(1 1 0)-oriented Au2MnBa surface (space group P4/mmm), 9.7 Å film
functional: RPBE
remark: doubtful: it includes the strain energy of another functional's geometry
surface energy σ: 0.15 J/m2

RhIrO4 (space group Cmmm), (010) surface, 12.9 Å film
functional: PW91
remark: doubtful: it includes the strain energy of another functional's geometry
surface energy σ: 1.22 J/m2

rock-salt LaSe (space group Fm-3m), (110) surface, 4.3 Å film
functional: MACE-MPA-0 (machine-learned potential)
surface energy σ: 0.83 J/m2

SnSi$_2$CGe$_2$(100) (space group Imm2, No. 44), thickness t = 3.8 Å
functional: rev-vdW-DF2
remark: doubtful: it includes the strain energy of another functional's geometry
surface energy σ: 0.93 J/m2

Ga2S3 (space group R-3c), (11-20) surface, 12.4 Å film
functional: PBE
surface energy σ: 0.08 J/m2

CuPt-type In$_{0.5}$Ga$_{0.5}$As(11$\bar{2}$0), thickness t = 8.3 Å
functional: PBE
remark: doubtful: it includes the strain energy of another functional's geometry
surface energy σ: 0.45 J/m2

ordered W$_{0.5}$Mo$_{0.5}$N(100) (space group Imm2, No. 44), thickness t = 5.7 Å
functional: rev-vdW-DF2
remark: doubtful: it includes the strain energy of another functional's geometry
surface energy σ: 2.25 J/m2

L10 PdPt(101), thickness t = 11.4 Å
functional: PBE
surface energy σ: 1.44 J/m2

CoPtCu(11$\bar{2}$0) (space group P3m1, No. 156), thickness t = 4.0 Å
functional: PBEsol
surface energy σ: 2.24 J/m2

PdTeSe (space group P3m1), (11-20) surface, 9.9 Å film
functional: PBEsol
remark: doubtful: it includes the strain energy of another functional's geometry
surface energy σ: 0.68 J/m2

YGa$_2$(11$\bar{2}$0) (space group P6/mmm, No. 191), thickness t = 4.2 Å
functional: PET-OMAD-S (machine-learned potential)
surface energy σ: 1.25 J/m2

Rh$_3$Si$_2$(0001) (space group P$\bar{3}$m1, No. 164), thickness t = 15.1 Å
functional: revPBE
remark: doubtful: it includes the strain energy of another functional's geometry
surface energy σ: 1.63 J/m2